First-principles data

* In3GaP3As (Cm): DFT (r2SCAN) mean distance from the As site to its 4 nearest neighbours 2.596 Å
* GaAsO4 (C2/m, monoclinic): DFT (r2SCAN) mean distance from the As site to its 4 nearest neighbours 1.807 Å
* As3N5 (C2/c, monoclinic): hybrid DFT (HSE06) mean distance from the As site to its 4 nearest neighbours 1.769 Å